Simulation summary

formula & symmetry & case & method & remark & result \\
\hline
chalcopyrite GaAgS₂ & - & (110) surface plane, 6.1 Å thick & PBE & - & surface energy 0.36 J/m² \\
NbMoS4 & P-6m2 & Bi substituting for S (next to 3 Mo), 25% Bi & optB88-vdW & - & density of states within about 0.4 eV of the Fermi level 0.675 states/eV per atom \\
trigonal AlIr & P3m1 & Si-for-Al substitution (Si_{Al}) (site 2 of 4), 1-in-16 doping, with -3% equibiaxial strain parallel to (0001) & TPSS & - & density of states within about 0.4 eV of the Fermi level 0.541 states/eV per atom \\
nantokite (CuCl) & - & (110) surface plane, 7.5 Å thick & LDA & - & electron affinity 4.05 eV \\
tetragonal LaSi₂NbO₈ & I-4m2 & (100) surface plane, 3.4 Å thick & PBEsol & - & ionization energy 6.74 eV \\
rhombohedral Al₄GaAs₅ & R3m & - & PBE & - & calculated band gap 1.12 eV \\
BiGa & - & (110) film, around 13 Å in thickness & PBE & - & calculated band gap 0.00 eV \\
Au₂Nb₃ & - & (001) film, about 8 Å thick, with cadmium in place of the outermost gold & PBEsol & - & mean distance to the nearest neighbour 2.862 Å; height between the outermost atoms 6.441 Å; distance from a replaced site to the nearest atom of the rest of the film 2.970 Å \\
Cu2ZnSnS4 & I-42m & In substituting for Zn, 1 in 4 & PBEsol & - & substitution energy 0.97 eV \\
monoclinic Al₃BP₄ & Cm & neutral missing Al atom (v_{Al}) (site 2 of 3), 32-atom supercell & PBE+D3(BJ) & doubtful: the cell, or its vacuum, may be too small for this result & net spin moment of the cell 0.969 μB; largest spin moment on one atom 0.353 μB \\
cubic BiLi₃ & - & In-for-Li substitution (In_{Li}) (next to 4 Bi and 4 Li), with 2.08% indium & PBEsol & doubtful: the moment doesn't fit the electron count, so bands are partly filled on this k-mesh & net spin moment of the cell 0.747 μB; largest spin moment on one atom 0.068 μB \\
monoclinic Mo₄W & C2/m & (100) surface plane, 19.4 Å thick & PBE & - & density of states within about 0.2 eV of the Fermi level 0.699 states/eV per atom \\
NbWSe4 & Pmmn & neutral Li interstitial, 24-atom cell & LDA & doubtful & density of states within about 0.4 eV of the Fermi level 0.377 states/eV per atom \\
orthorhombic NbTaN₂ & Pmm2 & C-for-N substitution (C_{N}) (next to 2 Nb and 4 Ta), with 6.25% carbon & PBEsol & - & lattice constant a 2.862 Å; lattice constant b 2.935 Å; lattice constant c 5.087 Å; mean distance from the doped site to its 6 nearest neighbours 2.218 Å; change in volume per atom 0.278 % \\
monoclinic Ga₃In₃S₂Se₄ & Cm & sheet, 2-layer & PBE+D3 & doubtful & electron affinity 4.20 eV \\
orthorhombic Cu₃BrI₂ & Imm2 & (100) surface plane, 8.5 Å thick & PBE & - & mean distance to the nearest neighbour 2.485 Å; distance between the film's outermost nuclei 6.800 Å; shortest distance between two atoms 2.399 Å \\